First-principles data

PBEsol+DMFT predicts that the (100) surface of tetragonal Tl₂MnSnTe₄ in I4̄2m (4.2 Å film) (remark: not the ground state) has a largest persistent d-electron local moment in the paramagnet of 4.821 μ_B and a largest instantaneous d-electron local moment of 4.840 μ_B.
r²SCAN+rVV10 predicts that pseudo-hollandite TlCr₅S₈ (remark: not the ground state) has a maximum local spin moment of 2.904 μ_B.
DFT (r2SCAN) predicts that the (100) surface of tetragonal CuAl₂AsSe₂ in I4̄m2 (9.9 Å film) has a ⟨dNN⟩ of 2.394 angstrom, an extent of the slab's atomic coordinates along the surface normal of 8.697 angstrom and a shortest interatomic contact of 2.318 angstrom.
DFT (r2SCAN) gives the (010) surface of orthorhombic Sr₂PdO₄ in Pbam (4.9 Å film) a surface energy γ of 1.6 J/m².
DFT (r2SCAN) gives rhombohedral ScHfP₂ in R3̄m an E_f of -1.6 eV atom⁻¹.
DFT (r2SCAN) predicts that a neutral In vacancy in Ti6In2N in P-3m1 (27-atom cell) has an average outward relaxation of the first-neighbor shell around the defect of -0.009 angstrom and a largest displacement of a host atom of 0.034 angstrom.
HSEsol gives the (110) surface of monoclinic ordered Ge₀.₄Si₀.₆ in C2/c (9.3 Å film, hydrogen-capped) a theoretical smallest valence-to-conduction band gap at the same k-point of 2.721 eV.
r²SCAN+D3(BJ) predicts that an atomically thin sheet of rhombohedral Sb₂S₂Te in R3̄m (1 layer) has an electron affinity χ of 4.8 eV.
DFT-PBEsol gives Ru5Ni in R32 (remark: without LO-TO splitting) a highest Γ-point phonon frequency of 266 cm⁻¹.
r²SCANh gives Ni_Co in monoclinic K₂AuCoO₄ in Pm (1 in 4) a theoretical largest energy gap near the Fermi level of 1.859 eV, a theoretical ε(lowest unoccupied) − ε(highest occupied) of 1.859 eV, a total magnetization of the cell of 7 μ_B and a maximum local spin moment of 1.713 μ_B.
DFT (r2SCAN) gives NbW5CN5 in Pm a cell length a of 5.004 angstrom, a unit cell dimension b of 2.885 angstrom, a length of lattice vector c of 8.581 angstrom, a ρ of 14.66 g/cm^3, a ⟨dNN⟩ of 2.178 angstrom and an angle between the a and c axes of the conventional cell of 90.05 °.
DFT (r2SCAN) gives the (100) surface of CsRbH2Cl4 in I422 (7.2 Å film) an ionization energy of 7.4 eV.